First-principles data

formula	case	method	remark	result
O-site N dopant in low-density a-InGaZnO₄ (5.53 g/cc)	O site coordinated by two Zn (2.07, 2.17 Å) and two In (2.09, 2.15 Å) in the pristine host	HSE06	a learned potential made the glass; not checked against measurements, and a related check on crystals missed; one site in one model	reaction energy of filling the O vacancy (negative if favourable) (from ½N2, charge 0 when empty and -1 when filled, Fermi level at the conduction band minimum) 0.81 eV; reaction energy of filling the O vacancy (negative if favourable) (from ½N2, charge +2 when empty and -1 when filled, Fermi level at the conduction band minimum) 0.53 eV
N on O's site in amorphous Ga-Zn oxide (Ga:Zn = 1:5)	at an O site originally bonded to Zn at 1.82 Å, Zn at 2.05 Å, Zn at 2.12 Å, Zn at 2.18 Å	HISS	a learned potential made the glass; not checked against measurements, and a related check on crystals missed; one site in one model	reaction energy of filling the O vacancy (negative if favourable) (from ½N2, charge 0 when empty and -1 when filled, Fermi level at the conduction band minimum) -0.23 eV; reaction energy of filling the O vacancy (negative if favourable) (from ½N2, charge +2 when empty and -1 when filled, Fermi level at the conduction band minimum) -1.24 eV
N_O in amorphous In-Ga-Zn-O (In:Ga:Zn = 1:3:2)	oxygen site, original nearest neighbors: Ga 1.89 Å, Zn 1.99 Å, Zn 1.99 Å, Zn 2.00 Å	HSE06	a learned potential made the glass; not checked against measurements, and a related check on crystals missed; one site in one model	reaction energy of filling the O vacancy (negative if favourable) (from ½N2, charge 0 when empty and -1 when filled, Fermi level at the conduction band minimum) -0.03 eV; reaction energy of filling the O vacancy (negative if favourable) (from ½N2, charge +2 when empty and -1 when filled, Fermi level at the conduction band minimum) 0.41 eV
N on O's site in amorphous In-Ga-Zn oxide (In:Ga:Zn = 3:2:1)	at an O site originally bonded to Ga at 1.88 Å, Zn at 2.15 Å, In at 2.17 Å, Ga at 2.25 Å	DD-PBE0	a learned potential made the glass; not checked against measurements, and a related check on crystals missed; one site in one model	reaction energy of filling the O vacancy (negative if favourable) (from ½N2, charge 0 when empty and -1 when filled, Fermi level at the conduction band minimum) -0.03 eV; reaction energy of filling the O vacancy (negative if favourable) (from ½N2, charge +2 when empty and -1 when filled, Fermi level at the conduction band minimum) -1.17 eV
fluorine substituting for oxygen in amorphous indium zinc oxide with In:Zn = 2:1	at an O position whose bonds to In were 2.07, 2.15, 2.23 and 2.52 Å long before the defect was created	HISS	a learned potential made the glass; not checked against measurements; one site in one model	reaction energy of filling the O vacancy (negative if favourable) (from ½F2, charge 0 when empty and +1 when filled, Fermi level at the conduction band minimum) -4.20 eV; reaction energy of filling the O vacancy (negative if favourable) (from ½F2, charge +2 when empty and +1 when filled, Fermi level at the conduction band minimum) -5.28 eV
Cl on O's site in amorphous In-Ga-Zn oxide (In:Ga:Zn = 10:1:1)	at an O site originally bonded to Ga at 1.86 Å, In at 2.18 Å, In at 2.24 Å, In at 2.28 Å	r2SCAN	a learned potential made the glass; not checked against measurements; one site in one model; includes a lasting rearrangement of the glass	reaction energy of filling the O vacancy (negative if favourable) (from ½Cl2, charge 0 when empty and +1 when filled, Fermi level at the conduction band minimum) -2.40 eV; reaction energy of filling the O vacancy (negative if favourable) (from ½Cl2, charge +2 when empty and +1 when filled, Fermi level at the conduction band minimum) -1.75 eV
nitrogen substituting for oxygen in amorphous gallium zinc oxide with Ga:Zn = 5:1	O site, d(Ga–O) = 1.79, 1.88, 1.91 Å in the defect-free cell	r2SCAN	a learned potential made the glass; not checked against measurements, and a related check on crystals missed; one site in one model	reaction energy of filling the O vacancy (negative if favourable) (from ½N2, charge 0 when empty and -1 when filled, Fermi level at the conduction band minimum) -0.19 eV
N on O's site in amorphous In-Ga-Zn oxide (In:Ga:Zn = 2:1:2)	at an O site originally bonded to Ga at 1.82 Å, Ga at 1.85 Å, Zn at 1.98 Å	HISS	a learned potential made the glass; not checked against measurements, and a related check on crystals missed; one site in one model	reaction energy of filling the O vacancy (negative if favourable) (from ½N2, charge 0 when empty and -1 when filled, Fermi level at the conduction band minimum) -0.55 eV; reaction energy of filling the O vacancy (negative if favourable) (from ½N2, charge +2 when empty and -1 when filled, Fermi level at the conduction band minimum) -0.39 eV
F_O in amorphous In-Ga-Zn-O (In:Ga:Zn = 3:1:1)	oxygen site, original nearest neighbors: Zn 2.07 Å, In 2.12 Å, In 2.16 Å, In 2.22 Å	DD-PBE0	a learned potential made the glass; not checked against measurements; one site in one model	reaction energy of filling the O vacancy (negative if favourable) (from ½F2, charge 0 when empty and +1 when filled, Fermi level at the conduction band minimum) -4.47 eV; reaction energy of filling the O vacancy (negative if favourable) (from ½F2, charge +2 when empty and +1 when filled, Fermi level at the conduction band minimum) -5.18 eV
fluorine substituting for oxygen in amorphous Ga₂O₃	O site, d(Ga–O) = 1.81, 1.89, 1.90 Å in the defect-free cell	HISS	a learned potential made the glass; not checked against measurements; one site in one model	reaction energy of filling the O vacancy (negative if favourable) (from ½F2, charge 0 when empty and +1 when filled, Fermi level at the conduction band minimum) -3.20 eV; reaction energy of filling the O vacancy (negative if favourable) (from ½F2, charge +2 when empty and +1 when filled, Fermi level at the conduction band minimum) -7.06 eV
chlorine substituting for oxygen in amorphous indium zinc oxide with In:Zn = 1:1	average over sites	DD-PBE0	a learned potential made the glass; not checked against measurements; the sites that gave a value needn't be typical	reaction energy of filling the O vacancy (negative if favourable) (from ½Cl2, charge 0 when empty and +1 when filled, Fermi level at the conduction band minimum) -1.78 eV; reaction energy of filling the O vacancy (negative if favourable) (from ½Cl2, charge +2 when empty and +1 when filled, Fermi level at the conduction band minimum) -1.97 eV
fluorine substituting for oxygen in amorphous indium gallium oxide with In:Ga = 2:1	O site coordinated by two Ga (1.85, 2.23 Å) and two In (2.17, 2.18 Å) in the pristine host	HSE06 (relaxed in HSE06)	a learned potential made the glass; not checked against measurements; one site in one model	reaction energy of filling the O vacancy (negative if favourable) (from ½F2, charge 0 when empty and +1 when filled, Fermi level at the conduction band minimum) -4.41 eV; reaction energy of filling the O vacancy (negative if favourable) (from ½F2, charge +2 when empty and +1 when filled, Fermi level at the conduction band minimum) -3.81 eV
N_O in amorphous In-Ga-Zn-O (In:Ga:Zn = 5:1:6)	average over sites	HSE06	a learned potential made the glass; not checked against measurements, and a related check on crystals missed	reaction energy of filling the O vacancy (negative if favourable) (from ½N2, charge 0 when empty and -1 when filled, Fermi level at the conduction band minimum) 1.27 eV; reaction energy of filling the O vacancy (negative if favourable) (from ½N2, charge +2 when empty and -1 when filled, Fermi level at the conduction band minimum) 1.42 eV
N on O's site in amorphous In2O3	at an O site originally bonded to In at 2.12 Å, In at 2.15 Å, In at 2.17 Å, In at 2.47 Å	HSE06 (relaxed in HSE06)	a learned potential made the glass; not checked against measurements, and a related check on crystals missed; one site in one model	reaction energy of filling the O vacancy (negative if favourable) (from ½N2, charge 0 when empty and -1 when filled, Fermi level at the conduction band minimum) 1.07 eV; reaction energy of filling the O vacancy (negative if favourable) (from ½N2, charge +2 when empty and -1 when filled, Fermi level at the conduction band minimum) 1.80 eV
nitrogen substituting for oxygen in amorphous indium zinc oxide with In:Zn = 5:1	oxygen site, original nearest neighbors: Zn 2.07 Å, In 2.16 Å, In 2.19 Å, In 2.33 Å	HSE06	a learned potential made the glass; not checked against measurements, and a related check on crystals missed; one site in one model	reaction energy of filling the O vacancy (negative if favourable) (from ½N2, charge 0 when empty and -1 when filled, Fermi level at the conduction band minimum) 0.51 eV; reaction energy of filling the O vacancy (negative if favourable) (from ½N2, charge +2 when empty and -1 when filled, Fermi level at the conduction band minimum) 2.25 eV
fluorine substituting for oxygen in amorphous indium gallium oxide with In:Ga = 1:5	O site originally coordinated by two Ga at 1.83 and 1.85 Å and one In at 2.13 Å	r2SCAN	a learned potential made the glass; not checked against measurements; one site in one model	reaction energy of filling the O vacancy (negative if favourable) (from ½F2, charge 0 when empty and +1 when filled, Fermi level at the conduction band minimum) -4.24 eV; reaction energy of filling the O vacancy (negative if favourable) (from ½F2, charge +2 when empty and +1 when filled, Fermi level at the conduction band minimum) -5.94 eV